DFT results

Q: What does HSE06-D3(BJ)//r2SCAN+rVV10 with a CCSD(T) cluster correction give for the etch step (*O)3SiCl + HCl(g) → (*O)2SiCl2 + *OH (HCl breaking the Si-O back bond) on amorphous SiO2 with a surface OH density of 4.1 nm⁻² (at the Si that starts bonded to O at 1.61, O at 1.62, O at 1.64 and Cl at 2.04 Å, whose 1.64 Å bond breaks, 1.45 nm² cell) (remark: r2SCAN+rVV10 missed its lab check on barriers; one patch of a glass that a learned potential made; one site of one small amorphous model; the reference surface relaxed to a lower form; the surface is metastable, as it has a lower form)?
A: The reaction barrier measured from the adsorbed initial state is 1.55 eV, the energy of the transition state with respect to the infinitely separated reactants is 1.10 eV and the reverse barrier is 1.63 eV.

Q: What does rev-vdW-DF2//r2SCAN+rVV10 give for the reaction Br* + H* → HBr(g) (recombinative desorption) at two neighbouring rebonded atoms at a step's foot (Si-Br and Si-H) on rebonded SB-stepped Si(001)-2×1 surface (otherwise bare) (4.73 nm² cell) (remark: r2SCAN+rVV10 missed its lab check on barriers; a structure isn't fully relaxed; no saddle was found; other bonds change too; the steps were kept buckled, though a level form with spins is lower in some methods)?
A: The barrier height is 2.90 eV.

Task: estimate the ωB97M-V//r2SCAN+rVV10 result for the reaction SiH2Cl2(g) → SiH2Cl* + Cl* (dissociative adsorption) at the two atoms of one dimer (bare Si and bare Si) on otherwise H-covered Si0.5Ge0.5(001)-2×1 (2.46 nm² cell) (remark: r2SCAN+rVV10 missed its lab check on barriers; one random arrangement of the alloy).
Answer: activation energy with respect to the adsorbed reactant 0.12 eV, ETS − E(separated reactants) -0.39 eV, reverse barrier 2.10 eV and energetic span of the reaction path (largest rise from any state to a later one) 0.12 eV

Q: What does HSE06-D3(BJ)//r2SCAN+rVV10 give for the ligand transfer O* + Hhfac → O-H* + hfac*, which hands hfac to a top Ti atom (originally bonded to 5 O) on clean (101) surface of anatase TiO2 (1.55 nm² cell) (remark: not checked against measurements)?
A: The reaction barrier with respect to the adsorbed reactant is 0.06 eV, the ETS − E_separated reactants is -0.91 eV, the reverse barrier is 0.16 eV and the effective barrier, defined as the largest rise from any state to a later state is 0.06 eV.

Task: estimate the rev-vdW-DF2//r2SCAN+rVV10 result for the reaction SnCl4 → SnCl3* + Cl* on amorphous Al2O3 with 7.2 OH/nm² (1.11 nm² cell) (remark: r2SCAN+rVV10 missed its lab check on barriers; one patch of a glass that a learned potential made; other bonds change too; the slab has a lower form).
Answer: energy barrier with respect to the adsorbed state 0.49 eV and energy of the transition state with respect to the separated reactants -0.75 eV

Task: estimate the optB88-vdW//r2SCAN+rVV10 result for the reaction SiMe2(nOct)(NMe2) → SiMe2(nOct)* + NMe2* (SiMe2(nOct)(NMe2) = (dimethylamino)dimethyl(octyl)silane) on bare Mo(110) (1.54 nm² cell) (remark: r2SCAN+rVV10 missed its lab check on barriers; crowded by its periodic images).
Answer: energy barrier with respect to the adsorbed state 0.81 eV and energy of the transition state with respect to the separated reactants -1.19 eV

Q: What does HSE06-D3(BJ)//r2SCAN+rVV10 give for the etch step (*Ge)2(*GeCl)GeCl + HCl(g) → (*Ge)(*GeCl)GeCl2 + *GeH (HCl breaking the Ge-Ge back bond) on mono-Cl-terminated Ge(100)-(2×1) (one Cl bonded to each dimer atom) (1.28 nm² cell) (remark: r2SCAN+rVV10 missed its lab check on barriers)?
A: The reaction barrier with respect to the adsorbed reactant is 1.66 eV, the ETS − E_separated reactants is 1.50 eV, the reverse barrier is 1.07 eV and the effective barrier, defined as the largest rise from any state to a later state is 1.66 eV.

Task: estimate the rev-vdW-DF2//r2SCAN+rVV10 result for the etch step (*N)Si(OH)3 + H2O(g) → *NH + Si(OH)4(g) (H2O breaking the last Si-N back bond; once the site has reacted with 2 H2O) on amorphous Si3N4 with 4.3 NH2 and 4.3 NH per nm² (at the Si that starts bonded to O at 1.62, O at 1.64, O at 1.64 and N at 1.75 Å, whose 1.75 Å bond breaks, 1.16 nm² cell) (remark: r2SCAN+rVV10 missed its lab check on barriers; its edge-sharing tetrahedra may be unusually reactive; one patch of a glass that a learned potential made; one site of one small amorphous model; the surface is metastable, as it has a lower form).
Answer: reaction barrier measured from the adsorbed initial state 1.52 eV, energy of the transition state with respect to the infinitely separated reactants 1.06 eV and E(TS) − E(adsorbed products) 2.10 eV